Compound  Symmetry  System  Method  Remark  Result
B20 NiSi  P213  +4.5% shear strain between [001] and [110]  r2SCAN  -  average nearest-neighbour interatomic distance 2.335 Å; shortest bond length from Ni to its first coordination sphere 2.308 Å; maximum distance from Ni to its first-shell neighbors 2.438 Å
rhombohedral Sr₈AuN₄  R3̄m, #166  +2.4% shear strain between [11-20] and [0001]  r2SCAN  -  average nearest-neighbour interatomic distance 2.645 Å; shortest bond length from Sr to its first coordination sphere 2.597 Å; maximum distance from Sr to its first-shell neighbors 2.628 Å
FeOCl  -  2D sheet  r2SCAN  not the ground state  average nearest-neighbour interatomic distance 2.118 Å; thickness t measured between outermost atomic centres 5.218 Å; cell length a 3.276 Å; b-axis lattice constant 3.851 Å; mean distance between the iron site and the 6 closest atoms 2.147 Å
tetragonal Na₂H₄InO₄Br  P4/nmm, #129  on the lattice of Na2H4InO4Cl  HSE06  -  average nearest-neighbour interatomic distance 1.417 Å; mean distance between the bromine site and the 4 closest atoms 2.416 Å
cubic HfRhAgSn  F4̄3m, #216  on the lattice of TiRhAgSn  r2SCAN  -  average nearest-neighbour interatomic distance 2.792 Å; mean distance between the hafnium site and the 8 closest atoms 2.792 Å
cubic BaSrAgBi  F4̄3m, #216  +2% biaxial strain in the (111) plane, other dimensions held  r2SCAN  -  average nearest-neighbour interatomic distance 3.555 Å; shortest bond length from Sr to its first coordination sphere 3.540 Å; maximum distance from Sr to its first-shell neighbors 3.637 Å
monoclinic Ca₃V₂O₈  C2/m, #12  -2.25% uniaxial strain along [010], other dimensions held  r2SCAN  -  average nearest-neighbour interatomic distance 1.840 Å; shortest bond length from V to its first coordination sphere 1.685 Å; maximum distance from V to its first-shell neighbors 1.731 Å
VMoFe  P4/nmm  on the lattice of VCrFe  PBEsol  -  average nearest-neighbour interatomic distance 2.424 Å; mean distance between the molybdenum site and the 8 closest atoms 2.550 Å
ε-Ag3Sn  Pmmn  +4.5% shear strain between [010] and [001]  r2SCAN  -  average nearest-neighbour interatomic distance 2.912 Å; shortest bond length from Ag to its first coordination sphere 2.899 Å; maximum distance from Ag to its first-shell neighbors 3.121 Å
Ga4AlN2As3  R3m  +2% uniaxial strain along [1-100], other dimensions held  r2SCAN  -  average nearest-neighbour interatomic distance 2.174 Å; shortest bond length from As to its first coordination sphere 2.352 Å; maximum distance from As to its first-shell neighbors 2.451 Å
monoclinic C₆Cl₄S₄  P2₁/c, #14  +2.4% uniaxial strain along [001], other dimensions held  r2SCAN+D3(BJ)  -  average nearest-neighbour interatomic distance 1.562 Å; shortest bond length from S to its first coordination sphere 1.745 Å; maximum distance from S to its first-shell neighbors 1.759 Å
Zn3PbHg2S6  P1  on the lattice of Zn3CdHg2S6  HSE06  -  average nearest-neighbour interatomic distance 2.376 Å; mean distance between the lead site and the 4 closest atoms 2.786 Å
orthorhombic BaCa₂Zn₁₁  Immm, #71  +1.12% shear strain between [001] and [100]  r2SCAN  -  average nearest-neighbour interatomic distance 2.705 Å; shortest bond length from Zn to its first coordination sphere 2.562 Å; maximum distance from Zn to its first-shell neighbors 3.138 Å
rhombohedral AuIn₂Bi  R3m, #160  on the lattice of AgIn2Bi  r2SCAN  -  average nearest-neighbour interatomic distance 2.913 Å; mean distance between the gold site and the 7 closest atoms 2.902 Å
RbFeGaF6  P312  +3.6% shear strain between [0001] and [1-100]  HSE06  -  average nearest-neighbour interatomic distance 2.019 Å; shortest bond length from Rb to its first coordination sphere 2.786 Å; maximum distance from Rb to its first-shell neighbors 2.910 Å
hexagonal VNiGe  P6̄m2, #187  +1.5% shear strain between [0001] and [1-100]  r2SCAN  -  average nearest-neighbour interatomic distance 2.432 Å; shortest bond length from V to its first coordination sphere 2.668 Å; maximum distance from V to its first-shell neighbors 2.728 Å